Simulation summary

Calculations on CaLa2ScBi4 (space group P2/m) with r²SCAN+rVV10 yield a centre of gravity of the occupied Bi 6s states with respect to the Fermi energy of -9.97 eV, a number of electrons in occupied 6p states per Bi atom of 4.0 and a centre of gravity of the occupied Bi 6p states with respect to the Fermi energy of -1.41 eV.

With r²SCAN+rVV10, we obtain for Ba2InPbP (space group P2_1/m) a centre of gravity of the occupied Pb 6s states with respect to the Fermi energy of -8.34 eV, a number of electrons in occupied 6p states per Pb atom of 3.4, a centre of gravity of the occupied Pb 6p states with respect to the Fermi energy of -1.47 eV, a number of electrons in occupied 3p states per P atom of 4.6 and a centre of gravity of the occupied P 3p states with respect to the Fermi energy of -1.99 eV.

Calculations on ThSiTe (space group I4/mmm) with r²SCAN+rVV10 yield a centre of gravity of the occupied Te 5s states with respect to the Fermi energy of -11.31 eV, a number of electrons in occupied 5p states per Te atom of 4.3 and a centre of gravity of the occupied Te 5p states with respect to the Fermi energy of -3.02 eV.

With r2SCAN, we obtain for LaRhAs2 (space group Cmcm) a centre of gravity of the occupied As 4s states with respect to the Fermi energy of -11.47 eV, a number of electrons in occupied 4p states per As atom of 3.4 and a centre of gravity of the occupied As 4p states with respect to the Fermi energy of -3.81 eV.

With r2SCAN, we obtain for Y2CrMnSi2C (space group Cm) a centre of gravity of the occupied Si 3p states with respect to the Fermi energy of -3.03 eV, a number of electrons in occupied 2p states per C atom of 3.3 and a centre of gravity of the occupied C 2p states with respect to the Fermi energy of -3.04 eV.

Calculations on Ag3SnTe4 (space group Pmn2_1) with r²SCAN+rVV10 yield a centre of gravity of the occupied Te 5s states with respect to the Fermi energy of -11.14 eV, a number of electrons in occupied 5p states per Te atom of 4.5 and a centre of gravity of the occupied Te 5p states with respect to the Fermi energy of -2.47 eV.

Calculations on PbTe3 (space group I4/mmm) with r²SCAN+rVV10 yield a centre of gravity of the occupied Te 5p states with respect to the Fermi energy of -3.02 eV.

With r2SCAN, we obtain for Ca2Pd4GaAs3 (space group P-4m2) a centre of gravity of the occupied As 4s states with respect to the Fermi energy of -11.55 eV, a number of electrons in occupied 4p states per As atom of 3.8 and a centre of gravity of the occupied As 4p states with respect to the Fermi energy of -3.76 eV.

Calculations on CsNiHfS3 (space group Cmcm) with r2SCAN yield a centre of gravity of the occupied S 3p states with respect to the Fermi energy of -3.91 eV.

Calculations on U2MnC3 (space group Immm) with r2SCAN yield a centre of gravity of the occupied C 2p states with respect to the Fermi energy of -2.75 eV.

With r²SCAN+rVV10, we obtain for RbYbGaTe3 (space group Cmcm) a centre of gravity of the occupied Ga 4s states with respect to the Fermi energy of -7.68 eV, a number of electrons in occupied 4p states per Ga atom of 1.9, a number of electrons in occupied 5s states per Te atom of 1.7, a centre of gravity of the occupied Te 5s states with respect to the Fermi energy of -11.70 eV, a number of electrons in occupied 5p states per Te atom of 4.5 and a centre of gravity of the occupied Te 5p states with respect to the Fermi energy of -3.06 eV.

Calculations on Ag3ThBr2Cl6 (space group C2/m) with r²SCAN+rVV10 yield a centre of gravity of the occupied Br 4p states with respect to the Fermi energy of -2.12 eV, a number of electrons in occupied 3p states per Cl atom of 5.4 and a centre of gravity of the occupied Cl 3p states with respect to the Fermi energy of -2.93 eV.

Calculations on CuSnGeTe3 (space group P2_1/m) with r²SCAN+rVV10 yield a centre of gravity of the occupied Ge 4s states with respect to the Fermi energy of -7.52 eV, a number of electrons in occupied 4p states per Ge atom of 2.2, a number of electrons in occupied 5s states per Te atom of 1.8, a centre of gravity of the occupied Te 5s states with respect to the Fermi energy of -11.15 eV, a number of electrons in occupied 5p states per Te atom of 4.3 and a centre of gravity of the occupied Te 5p states with respect to the Fermi energy of -2.71 eV.

With r2SCAN, we obtain for Cu3InS4 (space group Pmn2_1) a centre of gravity of the occupied S 3p states with respect to the Fermi energy of -3.52 eV.

Calculations on YNiAs2 (space group P4/nmm) with r2SCAN yield a centre of gravity of the occupied As 4p states with respect to the Fermi energy of -3.70 eV.

Calculations on La6Ge2SbTe3 (space group C2/m) with r²SCAN+rVV10 yield a centre of gravity of the occupied Te 5s states with respect to the Fermi energy of -11.72 eV, a number of electrons in occupied 5p states per Te atom of 4.5 and a centre of gravity of the occupied Te 5p states with respect to the Fermi energy of -3.46 eV.

Calculations on Y5Bi4Se (space group I4/m) with r²SCAN+rVV10 yield a centre of gravity of the occupied Se 4p states with respect to the Fermi energy of -4.71 eV.

Calculations on U4Ru7As6 (space group Im-3m) with r2SCAN yield a centre of gravity of the occupied As 4s states with respect to the Fermi energy of -11.97 eV, a number of electrons in occupied 4p states per As atom of 3.3 and a centre of gravity of the occupied As 4p states with respect to the Fermi energy of -4.33 eV.

With r²SCAN+rVV10, we obtain for Y2ZnBi4 (space group P-4m2) a centre of gravity of the occupied Bi 6p states with respect to the Fermi energy of -2.74 eV.

Calculations on Y4GePSe2 (space group P2/m) with r2SCAN yield a centre of gravity of the occupied P 3p states with respect to the Fermi energy of -3.25 eV, a number of electrons in occupied 4p states per Se atom of 4.7 and a centre of gravity of the occupied Se 4p states with respect to the Fermi energy of -4.60 eV.

Calculations on CrTeSe4 (space group P2/m) with r²SCAN+rVV10 yield a centre of gravity of the occupied Se 4p states with respect to the Fermi energy of -2.73 eV.

With r²SCAN+rVV10, we obtain for La5AsTe5 (space group C2/m) a centre of gravity of the occupied As 4p states with respect to the Fermi energy of -2.62 eV, a number of electrons in occupied 5s states per Te atom of 1.6, a centre of gravity of the occupied Te 5s states with respect to the Fermi energy of -11.59 eV, a number of electrons in occupied 5p states per Te atom of 4.4 and a centre of gravity of the occupied Te 5p states with respect to the Fermi energy of -3.26 eV.

Calculations on o-MAX ScMo2AlC2 with r2SCAN yield a centre of gravity of the occupied C 2p states with respect to the Fermi energy of -3.84 eV.

Calculations on Sc4C2BiAs (space group P-6m2) with r2SCAN yield a centre of gravity of the occupied Bi 6p states with respect to the Fermi energy of -3.07 eV, a number of electrons in occupied 4s states per As atom of 1.6, a centre of gravity of the occupied As 4s states with respect to the Fermi energy of -10.63 eV, a number of electrons in occupied 4p states per As atom of 3.9 and a centre of gravity of the occupied As 4p states with respect to the Fermi energy of -2.58 eV.

Calculations on SrCu2InS4 (space group I-42m) with r2SCAN yield a centre of gravity of the occupied S 3p states with respect to the Fermi energy of -3.26 eV.

With r²SCAN+rVV10, we obtain for In2SnBi (space group Pmmn) a centre of gravity of the occupied Sn 5p states with respect to the Fermi energy of -2.75 eV, a number of electrons in occupied 6s states per Bi atom of 1.7, a centre of gravity of the occupied Bi 6s states with respect to the Fermi energy of -10.78 eV, a number of electrons in occupied 6p states per Bi atom of 3.1 and a centre of gravity of the occupied Bi 6p states with respect to the Fermi energy of -2.82 eV.

With r2SCAN, we obtain for Y4P3Te (space group P63/mmc) a centre of gravity of the occupied Te 5p states with respect to the Fermi energy of -3.89 eV.

With r²SCAN+rVV10, we obtain for AuGaBr5 (space group C2/c) a centre of gravity of the occupied Br 4p states with respect to the Fermi energy of -2.65 eV.

With r2SCAN, we obtain for Li3CmAs2 (space group P-3m1) a centre of gravity of the occupied As 4p states with respect to the Fermi energy of -2.61 eV.

Calculations on La3Te5 (space group P6_3/mcm) with r²SCAN+rVV10 yield a centre of gravity of the occupied Te 5p states with respect to the Fermi energy of -2.90 eV.

Calculations on YSc4Sb5 (space group Immm) with r²SCAN+rVV10 yield a centre of gravity of the occupied Sb 5p states with respect to the Fermi energy of -2.46 eV.

With r²SCAN+rVV10, we obtain for Y4SbAs2Te (space group P2/m) a centre of gravity of the occupied As 4s states with respect to the Fermi energy of -11.25 eV, a number of electrons in occupied 4p states per As atom of 4.0, a centre of gravity of the occupied As 4p states with respect to the Fermi energy of -3.17 eV, a number of electrons in occupied 5s states per Te atom of 1.6, a centre of gravity of the occupied Te 5s states with respect to the Fermi energy of -12.49 eV and a number of electrons in occupied 5p states per Te atom of 4.5.